Computed values

Crystal & Space group & Functional & Result \\
\hline
Hf$_3$NbC$_2$As$_2$ & P3m1 & r²SCAN & nearest neighbours (Nb–C) 2.29 Å; nearest neighbours (Hf–C) 2.30 Å; nearest neighbours (Nb–As) 2.66 Å; nearest neighbours (Hf–As) 2.71 Å \\
C$_{35}$H$_{30}$BrFN$_4$O$_4$ & P1 & r2SCAN+rVV10 & nearest neighbours (C–Br) 1.89 Å \\
Ba$_2$Rh$_4$InSn & P-3m1 & r²SCAN & nearest neighbours (Rh–In) 2.66 Å; nearest neighbours (Rh–Sn) 2.69 Å; nearest neighbours (Ba–Rh) 3.03 Å \\
Ca2Cu2SbAs & P-6m2 & r²SCAN & nearest neighbours (Cu–As) 2.49 Å; nearest neighbours (Cu–Sb) 2.49 Å; nearest neighbours (Ca–As) 3.15 Å \\
KCoHfS$_3$ & P2$_1$/m & r²SCAN & nearest neighbours (Co–S) 2.28 Å; nearest neighbours (Hf–S) 2.50 Å; nearest neighbours (K–S) 3.15 Å \\
Mg$_4$AgGa$_2$ & Cmmm & r²SCAN & nearest neighbours (Mg–Ag) 2.84 Å; nearest neighbours (Mg–Ga) 2.84 Å \\
MnFeAl$_2$ & Pmm2 & r²SCAN & nearest neighbours (Fe–Al) 2.60 Å; nearest neighbours (Mn–Al) 2.61 Å \\
Ta$_5$NbMn$_4$ & P4/mmm & r²SCAN & nearest neighbours (Ta–Mn) 2.64 Å; nearest neighbours (Ta–Nb) 2.86 Å \\
Ba12Rh2Au5 & C2/m & r²SCAN & nearest neighbours (Ba–Rh) 2.96 Å; nearest neighbours (Ba–Au) 3.14 Å \\
monoclinic F5FeGa & C2/m & r2SCAN+U & nearest neighbours (Ga–F) 1.85 Å; nearest neighbours (Fe–F) 1.93 Å \\
Na$_8$PaO$_6$ & R-3 & r2SCAN+rVV10 & nearest neighbours (Pa–O) 2.21 Å; nearest neighbours (Na–O) 2.27 Å \\
MnPdPt$_2$ & P4/mmm & r²SCAN & nearest neighbours (Mn–Pd) 2.76 Å; nearest neighbours (Pt–Pt) 2.76 Å \\